{"compound": "NiAu", "space_group": "P4/nmm", "method": "OFR2", "remark": "doubtful: it includes the strain energy of another functional's geometry", "formation energy [eV atom⁻¹]": 0.08}
{"compound": "ordered K0.5Na0.5ZnP", "space_group": "P-3m1", "method": "PBEsol", "elastic-constant Debye temperature TD [K]": 357.9}
{"compound": "La3Cu", "space_group": "P4/mmm", "method": "HSE06", "remark": "doubtful: it includes the strain energy of another functional's geometry", "formation energy [eV atom⁻¹]": -0.05}
{"compound": "VS", "space_group": "P-6m2", "method": "PBEsol", "electronic density of states near the Fermi level (within about 0.4 eV) [states/eV per atom]": 0.684, "Voigt–Reuss–Hill shear modulus [GPa]": 132.6, "E_VRH [GPa]": 321.8, "elastic stiffness c11 [GPa]": 323.3, "elastic stiffness c12 [GPa]": 96.43, "elastic stiffness c13 [GPa]": 104.7}
{"compound": "ordered Al2Ge0.5Sn0.5O5", "space_group": "Amm2", "method": "PBEsol", "computed band gap [eV]": 3.53}
{"compound": "SnS2", "space_group": "Pnnm", "system": "at the lattice parameters of PbS2", "method": "PET-MAD-S 1.6 (machine-learned potential)", "frequency of the lowest Γ-point optical mode (negative values denote imaginary frequencies) [1/cm]": -123.5}
{"compound": "HgBe3S2Se2", "space_group": "Cmm2", "method": "PBEsol", "formation energy [eV atom⁻¹]": -0.67}
{"compound": "ordered YHf0.75Zr0.25Bi", "space_group": "C2/m", "method": "PET-OMat-S (machine-learned potential)", "atomic volume [A^3/atom]": 26.4}
{"compound": "MgZnS2", "space_group": "I-42d", "system": "+3% uniaxial strain along [110]", "method": "PET-OMat-S (machine-learned potential)", "atomic volume [A^3/atom]": 21.8}
{"compound": "Cu2ScAlSe4", "space_group": "I-42m", "system": "+1.5% biaxial strain in the (001) plane", "method": "vdW-DF3-opt1", "E(ε) − E(0) [meV/atom]": 1.903, "avg. in-plane stress (+ = tension) [GPa]": 0.978}
{"compound": "As2OS2", "space_group": "P1", "method": "SevenNet-0+D3(BJ) (machine-learned potential)", "atomic volume [A^3/atom]": 19.7}
{"compound": "Pt3Si", "space_group": "Pm-3m", "method": "LDA", "formation energy [eV atom⁻¹]": -0.36, "expt.": "Pt3Si (phase not stated): formation enthalpy -211 kJ/mol (298 K)"}
{"compound": "TaCo2Sb2", "space_group": "P-3m1", "method": "HSE06", "formation energy [eV atom⁻¹]": 0.11}
{"compound": "Ti2CuPd5", "space_group": "I4/mmm", "method": "PET-OMat-S (machine-learned potential)", "remark": "doubtful: the cell and its end members may not have kept one structure", "mixing energy relative to TiPd3 and TiCu3 in the Pm-3m structure [meV/atom]": -7.699}
{"compound": "Mg3Ta2O8", "space_group": "R-3m", "method": "r2SCAN+rVV10", "remark": "doubtful", "hole effective mass (harmonic mean over directions) [m_e]": 2.414}
{"compound": "stannite-type Cu2ZnGeS4", "system": "-0.5% equibiaxial strain in (001)", "method": "CHGNet 0.3.0 (machine-learned potential)", "frequency of the lowest Γ-point optical mode (negative values denote imaginary frequencies) [1/cm]": 57.99}